Computed values

Ag (R-3m), (0001) surface, 7.1 Å film by r2SCAN → density of states within about 0.2 eV of the Fermi level 0.284 states/eV per atom
neodymium rhodium silicide (NdRh2Si2) (I4/mmm), (100)-oriented surface, 6.0 Å film by PBE → density of states within about 0.2 eV of the Fermi level 0.656 states/eV per atom